PBEsol + Kubo-Greenwood gives randomly placed Mg atoms on Ti sites in TiSi2 (Fddd) (2.9 per 100 lattice sites, or 9% of the Ti sites, atoms at rest, averaged over directions) a residual resistivity of 74.4 μΩ cm and a residual resistivity per defect concentration of 26 μΩ cm per % of sites.

HSE06 gives a Si atom (bonded to 4 N at 1.73 to 1.80 Å; 1.7 Å from the defect's centre; 3.8 Å into the amorphous Si3N4 from the interface) at an N dangling bond (backed by two Si) (charge 0; spin moment 1 μB; 4.4 Å into the amorphous Si3N4 from the interface) in a stack of SiO2 over Si3N4 (remark: one small model of the interface) an intrinsic-atomic-orbital (IAO) charge of Si (ground state) of 1.49 e.

rev-vdW-DF2 predicts that the reaction Ni(tmeda)(CH3)Cl* + H* → Ni(tmeda)Cl* + CH4* on Ni(111) (tmeda: tetramethylethylenediamine) (remark: this method missed its lab check; only an estimate, as no saddle converged; further bonds break past the saddle) has an activation barrier from the separately adsorbed reactants of 0.63 eV.

harmonic transition-state theory on RPBE//rev-vdW-DF2 gives the Al(CH3O)–Cl bond-breaking step Al(CH3O)Cl* → Al(CH3O)* + Cl* on Al-terminated D023-ZrAl3(110) a log10 of the forward rate constant in s⁻¹ (200 °C) of 4.8, a log10 of the forward rate constant in s⁻¹ (300 °C) of 6.2, a log10 of the forward rate constant in s⁻¹ (400 °C) of 7.1 and a log10 of the backward rate constant in s⁻¹ (300 °C, per site at unit coverages) of 11.3.

r2SCAN+rVV10 gives the reaction Ga(CH3)3(g) + H* → Ga(CH3)2* + CH4(g) (exchange with a surface group; the two bonds swap partners) at a surface Ge atom on Ge(111) surface covered with adsorbed hydrogen (1.25 nm² cell) (remark: not checked against measurements) an activation barrier (from the adsorbed state) of 0.93 eV, a transition-state energy (relative to the separated reactants) of 0.52 eV, a reverse barrier (from the adsorbed products) of 1.80 eV and an overall barrier (largest rise from any state to a later one, desorption included) of 0.93 eV.

ωB97M-V/SMD//B3LYP-D4 gives IM2 in H2O-driven scission of the Ge–O bond of the GeO2 model cluster Ge(OH)3–OGe(OH)3 in water (2 further explicit waters, in pure water, associative path; at this point: adduct) a Ge-O Wiberg bond order (bond to the leaving group) of 0.55, an intrinsic atomic orbital charge on the central Ge of 1.72 e and an intrinsic atomic orbital charge on the leaving O of -0.96 e.

HSE06 on r2SCAN geometries predicts that an In atom (bonded to 4 O and 1 H; to 5 O without the defect; 1.80 Å from the defect) at interstitial H (charge -1; as H on metal; nearest metals Ga at 1.7 Å, In at 1.8 Å, Ga at 2.3 Å, In at 2.8 Å and Ga at 3.6 Å) in indium gallium oxide (amorphous, 1 In per 5 Ga) (remark: such values missed their lab check, which had only other elements; a learned potential made the glass; usually not the lowest form at this charge) has a quadrupole coupling C_Q of ¹¹⁵In of -253 MHz.

PBE0-D3(BJ)/SMD//B3LYP-D4 gives the aqueous cleavage of the B-O bond of B(OH)2-OSi(OH)3 (a cluster model of borosilicate glass) by acid hydrolysis with H3O⁺ (6 further explicit waters, etchant at 1 mol/L, associative path) (remark: this method missed its lab check; probably too high, as the hydronium must stay beside the bond) a Gibbs energy barrier at 25 °C (largest rise from the reactants or any minimum reached first) of 51.3 kJ/mol and a log10 of the Eyring rate per bond in s⁻¹ (25 °C, 1 mol/L of etchant) of 3.8.

DD-PBE0 on HSE06 geometries predicts that a nearest-neighbor Al(Hf)–Ta(Hf) pair in ordered Hf0.5Zr0.5O2 (No. 7) (polar orthorhombic phase, Hf and Zr in alternate (001) planes, charge +1, spin 1/2, about C1 symmetry, nucleus: O with 1 Al at 1.96 Å, 1 Hf at 2.05 Å and 1 Zr at 2.19 Å, 2.41 Å from the atom with the most spin) has an isotropic ¹⁷O hyperfine coupling a of -29.0 MHz, an axial ¹⁷O hyperfine coupling b (A∥ = a + 2b) of -26.5 MHz, a quadrupole coupling eQVzz/h of ¹⁷O of -1.82 MHz and a net spin on the atom (in its Voronoi cell) of 0.158 electrons.

r2SCAN+rVV10 predicts that a bilayer of GaSe-type GaInTe2 (Te-Ga-In-Te from the bottom) on GaSe-type GaInTe2 (Te-In-Ga-Te from the bottom) midway between AbbA BccB and AbbA CaaC stacking (sites lettered from the bottom, anions in capitals) (remark: not checked against measurements) has an energy relative to AbbA BccB stacking of 21.11 meV per unit cell and an interlayer spacing between the facing atomic planes of 3.635 Å.

r2SCAN+rVV10 on rescaled r2SCAN geometries gives one nitrogen atom captured by a single vacancy in Os (osmium) (No. 194) (N next to 3 Os) (remark: not checked against measurements) a binding energy of interstitial N to the vacancy (positive if they attract, without zero-point energy) of 2.29 eV and a binding energy of interstitial N to the vacancy (positive if they attract, with zero-point energy from r2SCAN) of 2.34 eV.

r2SCAN with HSE06 band edges predicts that Sn on In's site in InAl3As4 (P-43m) (an ordered alloy) (remark: such peaks were too low in GaN; this method missed its lab check on levels) has an emission peak if radiative (hole capture at charge 0) of 1.83 eV.

DD-RSH-CAM + a hydrogenic model with r2SCAN's band mass predicts that As(i) in ordered inverse spinel zinc orthostannate (No. 91) (remark: a lower state may be missing; the host's gap may be too wide; this method missed its lab check) has a transition level above valence band (+1/0) of 4.75 eV and a transition level below conduction band (+1/0) of 0.03 eV.

r2SCAN gives Ta substituting for Al at the Σ3 (111)[1-10] symmetric tilt grain boundary in CsCl-type RuAl (most stable site, one solute atom per 0.62 nm²) a shortest Ta-Ru distance from the solute of 2.56 Å, a shortest Ta-Al distance from the solute of 3.02 Å, a Bader charge of the Ta solute of 1.37 e, a Hirshfeld magnetic moment of the Ta solute of 0.00 μB and a Voronoi volume of the Ta solute of 14.9 Å³.

HSE06 band edges on the r2SCAN+rVV10 line-up predicts that a Pca2_1 Hf0.5Zr0.5O2(111) ferroelectric capacitor with Ir(111) electrodes under short-circuit boundary conditions (6 cation planes thick, ordered alloy, fcc Ir strained to fit the film, abrupt single-domain model, polarization counted from cubic fluorite, with 1/2 O added and 1/2 H added for each outermost cation at its top interface, polarized toward the top interface) (remark: this method missed its lab check) has an electron barrier (interface that the polarization points away from) of 2.66 eV, an electron barrier (interface that the polarization points toward) of 3.36 eV, a hole barrier (interface that the polarization points away from) of 3.09 eV and a hole barrier (interface that the polarization points toward) of 2.40 eV.

r2SCAN ΔSCF predicts that the nearest metal to an H on metal at interstitial H (charge -1) in indium gallium oxide (amorphous, 3 In per 1 Ga) (remark: not checked against measurements; a learned potential made the glass; without the cell's charged background, about 0.2 eV higher per unit of positive charge; some sites include a lasting rearrangement of the glass; most sites probably have a lower form) has a core-level Ga 2p binding-energy shift (relative to its element's mean in the defect-free film, mean over 8 sites where that is Ga) of -0.31 eV, a core-level Ga 2p binding-energy shift (relative to its element's mean in the defect-free film, lowest of 8 sites where that is Ga) of -0.61 eV, a core-level Ga 2p binding-energy shift (relative to its element's mean in the defect-free film, highest of 8 sites where that is Ga) of 0.07 eV, a core-level Ga 2p binding-energy shift (relative to its element's mean in the defect-free film, mean over the 4 sites where it's bonded to 3 O and 1 H) of -0.17 eV and a core-level Ga 2p binding-energy shift (relative to its element's mean in the defect-free film, mean over the 4 sites where it's bonded to 4 O and 1 H) of -0.44 eV.

ωB97M-V/SMD//B3LYP-D4 predicts that the first transition state for Ga–N bond cleavage in Ga(NH2)2(NH3)-NHGa(NH2)2(NH3) (GaN cluster model) by H3PO4 in water (3 further explicit waters, etchant at 1 mol/L, a path on which the metal first binds the new group; at this point: Ga-O forms) has a Ga-N Wiberg bond order (bond to the leaving group) of 0.56, an intrinsic atomic orbital charge on the central Ga of 1.24 e, an intrinsic atomic orbital charge on the leaving N of -0.92 e and a Ga-O Wiberg bond order (forming bond) of 0.11.

HSE06 gives interstitial O near the interface of HfO2/SiO2 on Si(001) (0.1 Å into the amorphous SiO2 from interface 2, the first interface of SiO2 with HfO2, bonded to 1 Hf + 1 O + 1 Si at charge 0, bonded to 1 Hf + 1 Si at charge -2) (remark: one site in one model; one charge is only metastable; the defect moves or rebonds away from this site; its depth differs with its charge; this method missed its lab check; includes rebonding) a mass-weighted displacement ΔQ between the charge states (0/-2) of 23.8 amu^½ Å.

HSE06 gives Be on Ga's site next to a vacancy of As in zinc-blende GaAs (F-43m) (charge -1, spin 1/2, about Cs symmetry, nucleus: As with 4 Ga at 2.45 to 2.49 Å, 2.49 Å from the atom with the most spin) (remark: this charge is never the stable one) a quadrupole coupling eQVzz/h of ⁷⁵As of 22.3 MHz, a field-gradient asymmetry η of 0.56, a net spin on the atom (in its Voronoi cell) of 0.057 electrons, a net s spin on the atom (in its PAW sphere) of 0.006 electrons, a net p spin on the atom (in its PAW sphere) of 0.022 electrons and a net d spin on the atom (in its PAW sphere) of 0.002 electrons.

DD-PBE0 predicts that fluorine incorporated in place of oxygen in an amorphous oxide of In, Ga and Zn in the atomic ratio 2:1:2 (at an O site originally bonded to Zn at 1.97 Å, In at 2.04 Å, In at 2.09 Å) (remark: a learned potential made the glass; not checked against measurements; one site in one model) has a Fermi level, counted upwards from the conduction band minimum, at which the ion takes two electrons and parts into a neutral O vacancy and a distant ion (charge +1) of 0.59 eV.

r2SCAN + T-matrix and Boltzmann transport gives B(O) in ZnInGaO4 (indium gallium zinc oxide) (No. 160) (ordered model, (3 Ga + 1 Zn)-coordinated O site, charge +3, B relaxed off the site, like an interstitial beside a vacancy, no free-carrier scattering, 1e20 defects/cm³, averaged over directions) (remark: this method missed its lab check on dopants that give free carriers; the defect's scattering is probably a little low; the real, disordered material conducts heat much less well; its structure depends on the supercell's size) a lattice thermal conductivity at 200 K of 20.1 W/(m K), a lattice thermal conductivity at 400 K of 10.8 W/(m K) and a lattice thermal conductivity at 600 K of 7.60 W/(m K).

rev-vdW-DF2 gives atomic H adsorbed on Si-terminated IrSi(011) (axes b < a < c) precovered with 2.5 Cl per nm² (1.57 nm² cell) a shortest bond from adsorbate H to surface Ir of 1.60 Å.

rev-vdW-DF2 predicts that the reaction WOF4* → WOF3* + F* on Si-terminated tetragonal WSi2(112) precovered with 4.8 CH3 per nm² (1.24 nm² cell) (remark: this method missed its lab check on clean surfaces' barriers; the layer rearranges into a higher form than its reference, and a lower one may exist) has an activation barrier from the adsorbed reactant of 1.26 eV and an energy of the transition state relative to the gas-phase reactant of 0.90 eV.

LAK on r2SCAN geometries gives a Ga atom (with a share of the trapped electrons; neighbours O at 1.89, 1.89 and 1.90 Å; nearest metal Zn at 2.51 Å; 3.22 Å from the defect) at interstitial H (charge -1; as a hydroxyl; nearest metals Zn at 2.5 Å, Ga at 2.5 Å, Zn at 2.5 Å, Ga at 2.6 Å and Ga at 3.0 Å) in gallium zinc oxide (amorphous, 1 Ga per 1 Zn) (remark: such values missed their lab check; a learned potential made the glass; metals trap two of the electrons; includes a lasting rearrangement of the glass) a quadrupole coupling C_Q of ⁷¹Ga of -14.0 MHz and a field-gradient asymmetry η of 0.43.

optB88-vdW//rev-vdW-DF2 predicts that an adlayer of Cp on Al-terminated NiAl(100) (1.49 nm² cell) (remark: not checked against measurements) has a mean formation energy per adsorbate (4.7 per nm², against CH4(g) and H2(g)) of 4.84 eV.

r2SCAN ΔSCF on r2SCAN+rVV10 geometries predicts that an N atom (in H3N2; bonded to H and N, and to Ti of the surface; accepting an H bond from O) of the adsorbed product of the step N2H4 → NHNH2* + H* (N2H4 dissociates at a bond to H) on clean rutile TiO2(110) surface (coverage 0.87 per nm²) (remark: not checked against measurements; the product may have lower forms) has a core-level N 1s binding-energy shift (relative to N bonded to 2 H and N in gaseous N2H4) of -1.66 eV, an initial-state part of the N 1s shift (relative to N bonded to 2 H and N in gaseous N2H4) of 1.48 eV and a final-state (screening) part of the N 1s shift (relative to N bonded to 2 H and N in gaseous N2H4) of -3.14 eV.

r2SCAN on r2SCAN+rVV10 geometries predicts that a Si atom (bonded to 2 H and 2 N) of intact adsorbed SiH2(NHtBu)2 on Ru(0001) surface with a 1/4 ML p(2×2) oxygen adlayer in hcp hollow sites (coverage 0.57 per nm²) (remark: at best metastable, as a reacted form is lower) has a Bader charge of Si (ground state) of 2.85 e, a Bader charge of Si (with the core hole, counting its charge) of 2.29 e and an adsorbate's gain of Bader electrons with the core hole (which overstates the charge transfer) of 0.48.

binary-encounter-Bethe (BEB) theory on G0W0 levels//ωB97X-D3(BJ) gives gaseous NbF (name: niobium monofluoride) (remark: not checked against measurements) a total electron-impact ionization cross section at 8 eV of 0.191 Å², a total electron-impact ionization cross section at 10 eV of 1.18 Å², a total electron-impact ionization cross section at 12 eV of 2.06 Å², a total electron-impact ionization cross section at 15 eV of 3.15 Å², a total electron-impact ionization cross section at 20 eV of 4.72 Å² and a total electron-impact ionization cross section at 30 eV of 6.43 Å².

PBEsol on r2SCAN geometries predicts that substitutional V on the W site in amorphous Ru46W28N26 (mean over sites) (remark: not checked against measurements; a learned potential made the glass; only 2 sites gave a value) has a substitution energy (against bulk V and bulk W) of -0.90 eV.

HSE06 on r2SCAN geometries predicts that an O atom (bonded to 2 In and 1 Ga; 2.82 Å from the defect) at interstitial H (charge -1; as H on metal; nearest metals Zn at 1.7 Å, In at 1.8 Å, In at 2.6 Å, In at 3.3 Å and Ga at 3.7 Å) in amorphous InGaZnO_x (In/Ga/Zn molar ratio 3/2/1) (remark: such values missed their lab check; a learned potential made the glass; usually not the lowest form at this charge) has a quadrupole coupling C_Q of ¹⁷O of 5.00 MHz.

r2SCAN on r2SCAN+rVV10 geometries gives a surface Hf atom (bonded to 6 O, and to Cl of the adsorbate; 4.0 Å below the adsorbate-free surface's top heavy atom) beside intact adsorbed Cl2 on non-crystalline HfO2 carrying 6.7 fluorine atoms per nm² of surface (coverage 0.84 per nm²) (remark: one small patch, and a learned potential made the glass; the surface is metastable, as it has a lower form) a Bader charge of Hf (ground state) of 2.58 e and a Bader charge of Hf (with the core hole, counting its charge) of 2.73 e.

DD-RSH-CAM gives Fe on Pb's site in tetragonal PbTiO3 (P4mm) (remark: this method missed its lab check on levels) a zero phonon line (electron capture at charge +1) of 2.25 eV, a relaxation energy (electron capture at charge +1) of 0.88 eV, a mean phonon energy (electron capture at charge +1) of 74 meV, a lower bound on the Huang Rhys factor (electron capture at charge +1) of 11.9, a classical barrier to nonradiative capture (electron capture at charge +1) of 0.53 eV and an emission peak if radiative (electron capture at charge +1) of 1.37 eV.